Q: What does a mean-field microkinetic model on rev-vdW-DF2 (worse than guessing on published processes) give for MoOCl4-then-SiH4 thermal ALD of MoSi2 on Mo/Si-terminated tetragonal MoSi2 (110) (doses: 10 Pa for 2 s then 100 Pa for 10 s, with 5 s purges) (remark: this model missed its lab check; some by-products' volatility is assumed; no growth of MoSi2, with solid SiO2 favoured; that may be false, as this functional puts deposition too far uphill)?
A: The net Mo GPC at 100 °C is 0.00 atoms/nm², the net Si GPC at 100 °C is 0.00 atoms/nm², the net Mo GPC at 200 °C is 0.00 atoms/nm², the net Si GPC at 200 °C is 0.00 atoms/nm², the net Mo GPC at 300 °C is 0.00 atoms/nm² and the net Si GPC at 300 °C is 0.00 atoms/nm².